Computed values

When the second intermediate in the aqueous cleavage of the B-O bond of B(OH)2-OSi(OH)3 (a cluster model of borosilicate glass) by HF (2 further explicit waters, etchant at 1 mol/L, associative path; at this point: adduct) is calculated with B3LYP-D4/C-PCM, the B–O distance to the leaving group is 1.623 Å, the length of the new B-F bond is 1.408 Å and the angle θ between the newly formed bond and the bond to the leaving group (LG) is 103 °.
When a surface Ir atom (bonded to H, O and 9 Ir; 1.2 Å below the adsorbate-free surface's top heavy atom; one of 2 alike) beside reacted SiH3(NMe2) (split into C2H7NSi (on Ir and O), H (on Ir) and OH (with O from the slab, with no bond to the surface)) on Ir(111), with a quarter layer of O in fcc hollows (2×2) (coverage 0.98 per nm²) is calculated with r2SCAN+rVV10 (remark: other products may be lower), the Ir–H bond length is 1.91 Å, the Ir–O bond length is 2.05 Å, the smallest bonded Ir–Ir distance is 2.64 Å and the longest Ir–Ir bond is 2.82 Å.
When CdTe (space group F-43m) doped with 9.0×10²⁰ cm⁻³ N occupying 6.25% of the Te sublattice (periodic dopant array, charge state q = 0, cell fixed to the undoped r2SCAN+rVV10 lattice, no SOC) is calculated with TASK on r2SCAN geometries (remark: the same calculation in HSE06 missed its lab check), the upward shift of the absorption onset energy is -0.061 eV, the hole Drude effective mass is 0.706 m0 and the bare plasma energy is 1.33 eV.
When a single Ta_N substitution 4.8 Å below the N-terminated (10-11) surface of ε-TaN (off-site relaxation of Ta) is calculated with rev-vdW-DF2 (remark: metastable, as a structure with a displaced host atom lies over 1 eV lower), the vertical position of Ta above the clean surface's outermost atoms is -4.36 Å, the off-centre displacement of the tantalum atom is 0.94 Å, the Ta–N nearest-neighbour distance is 2.27 Å, the d(Ta–nearest Ta) is 2.32 Å, the atoms-in-molecules (AIM) charge of tantalum is 0.06 e and the maximum host-atom displacement Δr_max is 0.72 Å.
We ran RPBE + defect scattering theory on the rearranged defect that replaces one Al with O in NiAl₃ in #62 (remark: not checked against measurements) and found that its average residual resistivity per at.% over crystal directions, dilute limit is 47.3 μΩ cm per at.%.
We ran HSE06 on the O interstitial near the interfaces of a ZrO₂/SiO₂/Si(001) gate stack (0.9 Å into the amorphous SiO2 from interface 1, the upper (001) face of Si against SiO2, bonded to 2 Si at charge +1, bonded to 2 Si at charge -2, Fermi level at the VBM of Si, against O2 molecules) (remark: one site in one model; its rebonding leaves an atom further out short of a bond; the defect moves or rebonds away from this site; not converged with the cell's size; not checked against measurements) and found that its defect formation energy in charge state +1 is -1.25 eV, its defect formation energy in charge state 0 is -1.20 eV and its defect formation energy in charge state -1 is -0.45 eV.
We ran RPBE + harmonic transition-state theory on rescaled rev-vdW-DF2 geometries and vibrations on outward diffusion of N at the W(100) surface (1.2 N atoms/nm², from its most stable site 2.15 to 4.3 Å deep to that up to 2.15 Å deep) (remark: the same calculation in rev-vdW-DF2 missed its lab check) and found that its decimal logarithm of the rate constant k in reciprocal seconds at 200 °C is 4.9, its decimal logarithm of the rate constant k in reciprocal seconds at 300 °C is 6.3 and its decimal logarithm of the rate constant k in reciprocal seconds at 400 °C is 7.3.
We ran r2SCAN ΔSCF on r2SCAN+rVV10 geometries on a surface Hf atom (bonded to 6 O, and to N of the adsorbate; 1.1 Å below the adsorbate-free surface's top heavy atom) beside intact adsorbed pyridine on hydroxylated monoclinic HfO2(001), with 7.6 bridging OH per nm² (coverage 0.95 per nm²) (remark: its lab check passed, but had no case like this; less sure for a transition metal in a compound) and found that its ΔBE(Hf 4f7/2) vs. the substrate peak is -0.07 eV, its Hf 4f7/2 CLS in the initial-state approximation, relative to the substrate peak is -0.22 eV and its Hf 4f7/2 XPS shift due to final-state effects, measured from the substrate's own peak is 0.15 eV.
When a regular Hf–O bond near the a-HfO₂/a-SiO₂ interface (model 2) (0.9 Å into the amorphous HfO2 from interface 1, total charge 0, reaction: among the atoms of Hf-O + H2, a step that breaks Hf-O and H-H and forms Hf-O, Hf-H, Hf-O and O-H) is calculated with RPBE (remark: one path at one site in one model; a more direct path may be much lower; may include a change elsewhere in the stack; not checked against measurements), the transition-state energy relative to the isolated neutral site and gas-phase H₂ is 2.41 eV.
We ran r2SCAN+rVV10 on monoclinic HfO₂, space group P21/c, anion-doped with nitrogen (3.12% of anion sites) and containing 1.56% compensating oxygen vacancies (lattice-matched to the (111) plane of the polar phase at +2% biaxial strain, in its own lowest-energy orientation, Hf₃₂O₆₁N₂ supercell) and found that its mean bond length at N sites is 2.110 Å.
We ran r2SCAN+rVV10 on a surface Ta atom (bonded to 10 Ta, and to 2 N of the adsorbate; 0.1 Å below the adsorbate-free surface's top heavy atom; one of 2 alike) beside reacted N2O (split into N2 (on Ta) and O (on Ta)) on clean Ta(110) (surface coverage 0.81 nm⁻²) (remark: other products may be lower) and found that its smallest bonded Ta–Ta distance is 2.74 Å, its longest Ta–Ta bond is 3.30 Å, its length of the shortest tantalum–nitrogen bond to the adsorbate is 2.13 Å and its largest Ta(surface)–N(adsorbate) bond distance is 2.17 Å.
When the band of the Hf-N stretch of NH2 bonded to Hf (mixed with the rock of NH2 bonded to Hf and Si; one mode per cell) at the reacting site after the step N-HfCl3* + NH3 → N-HfCl2(NH2)* + HCl (earlier: HfCl4 binds at N-H and loses Cl as HCl) on β-Si₃N₄(0001) functionalized with NH₂ at 6.0/nm² and NH at 6.0/nm² (simulation cell of 1.5 nm²) is calculated with rev-vdW-DF2 (remark: the product may have lower forms), the mean bond distance of the stretching bonds is 2.119 Å.